Compound; Space group; Case; Method; Remark; Result
amorphous indium zinc oxide with an atomic In:Zn ratio of 2:1; -; "In atom (bonded to 6 O; 2.49 Å from the defect) at an O vacancy holding one H (charge -1; as H on metal; the missing O was bonded to 3 In and 1 Zn; nearest metals In at 1.9 Å, In at 2.1 Å, In at 2.6 Å, Zn at 2.7 Å and In at 2.9 Å)"; HSE06 on r²SCAN geometries; "such values missed their lab check, which had only other elements; a learned potential made the glass; it may ionize in a larger cell; metals trap two of the electrons, and in HSE06 such forms are almost never as stable as charge +1"; ¹¹⁵In nuclear quadrupole coupling constant (C_Q) -210 MHz
α-cristobalite SiO2(101) surface with 4.9 single silanol groups per nm²; -; "band of the bend of CH bonded to two C and Ru (mixed with the C-C stretch of CH bonded to two C and Ru; the 3rd highest in wavenumber of 5 such; 2 modes per cell) at the reacting site before the step O-Ru(C5H5)* + HCOOH → O-Ru(O2CH)* + CpH (earlier: RuCp2 binds at O-H and loses Cp as CpH), 1.6 nm² supercell"; r²SCAN+rVV10; such values missed their lab check in r2SCAN+rVV10; "ω_harm (intensity-weighted mean) 1055 cm⁻¹; harmonic frequency with H replaced by D 774 cm⁻¹"
bare amorphous InGaZnO4; -; band of the Al-O stretch of O bonded to Al and two Zn (one mode per cell) at the reacting site after the step AlMe2* → AlMe* + Me* (earlier: AlMe3 monomer dissociates at its bond to Me), 1.2 nm² cell; r²SCAN+rVV10; "one small patch, and a learned potential made the glass; the product may have lower forms"; "mean bond distance of the stretching bonds 1.721 Å; longitudinal Cartesian force constant between the bonded atoms 20.5 eV/Å²; participation of the named motion in the band 77 %"
the reaction Mo(NH3)(PF3)4* → Mo(NH3)(PF3)3* + PF3* on Mo/N-terminated β-Mo2N(001); -; -; r²SCAN+rVV10//rev-vdW-DF2; "the same calculation in rev-vdW-DF2 missed its lab check; only an estimate, as no saddle converged"; Ea from the adsorbed reactant 0.27 eV
amorphous In-Ga-Zn oxide (In:Ga:Zn = 1:4:1); -; "O atom (bonded to 1 In and 2 Ga; 2.77 Å from the defect) at an O vacancy holding one H (charge +1; as H on metal; the missing O was bonded to 1 In, 1 Ga and 1 Zn; nearest metals Ga at 2.1 Å, Zn at 2.1 Å, In at 2.7 Å, Ga at 2.7 Å and Zn at 3.1 Å)"; r²SCAN; "such values missed their lab check; a learned potential made the glass"; "C_Q (e²qQ/h) of ¹⁷O 5.42 MHz; asymmetry ηQ of the quadrupole coupling tensor 0.39"
clean β-Si3N4(0001) surface; -; Si atom (bonded to 2 C and 2 N, and to N of the surface) of intact adsorbed SiMe2(NMe2)2, adsorbed at a surface density of 0.67 × 10¹⁴ per cm²; PBEsol ΔSCF on r²SCAN+rVV10 geometries; "not checked against measurements; the surface is metastable, as it has a lower form; at best metastable, as a reacted form is lower"; XPS chemical shift of Si 2p3/2 relative to silicon bonded to 2 N and 2 C in gaseous BDMADMS 1.78 eV
the gas-phase protolysis Mo(CH2CHCH2)4 + HCOOH → Mo(CH2CHCH2)3(HCOO) + CH3CHCH2; -; -; ωB97M-V//ωB97X-D3(BJ); this method missed its lab check on transition metals' reaction enthalpies; "ΔH_rxn at 298 K -93.5 kJ/mol; ΔG of reaction at 100 °C and 1 bar -104.9 kJ/mol; ΔG of reaction at 200 °C and 1 bar -107.9 kJ/mol; ΔG of reaction at 300 °C and 1 bar -110.9 kJ/mol; ΔG of reaction at 400 °C and 1 bar -113.8 kJ/mol"
clean α-Al2O3(0001); -; C atom (bonded to 2 H and 2 F) of intact adsorbed CH2F2, adsorbed at a surface density of 0.73 × 10¹⁴ per cm²; r²SCAN ΔSCF on r²SCAN+rVV10 geometries; "its lab check passed, but had no case like this; less sure, as electrons probably drifted into a level that the hole pulls down"; BE(C 1s) relative to E_vac of the surface prior to adsorption (single-line experimental calibration) 295.59 eV
rhombohedral NbLiO3; R3c; Cl dopant on an O site; HSE; "the host's gap is unsure; this method missed its lab check"; (+/0) CTL below the CBM 0.59 eV
EtCp elimination from Al(N(CH3)2)2(EtCp)* to Al(N(CH3)2)2* + EtCp* on the Al-terminated NiAl(100) slab; -; -; harmonic transition-state theory on RPBE//rev-vdW-DF2; "the barrier may be far too high, as the path may not begin at the reactant's lowest pose; an earlier saddle may be higher; no saddle was found on the path"; "log10 of the reverse reaction rate per site in s⁻¹ at unit coverages and 300 °C 3.4; base-10 logarithm of the reactive sticking coefficient at 300 °C 0.0"
the aqueous conversion of [Mo(H3SiO4)(OH)3(H2O)] (trigonal bipyramidal, triplet, ligand bound by 1 O, protonated at O ×3) to [Mo(H3SiO4)(OH)3(H2O)2] (octahedral, triplet, ligand bound by 1 O, protonated at O ×3); -; "balanced by liquid water; ligand, in any protonation state: silicate"; ωB97M-V/SMD//B3LYP-D4 with no outer waters; not checked against measurements; standard Gibbs free energy change at 25 °C 2.9 kJ/mol
InAl3P4; P-43m; Li on Al's site, an ordered alloy; r²SCAN with HSE06 band edges + a polaron self-interaction correction; "may be too deep; a charge may not be stable; the host's gap may be too narrow"; "(-/2-) CTL above the VBM 0.98 eV; (-/2-) CTL below the CBM 1.43 eV"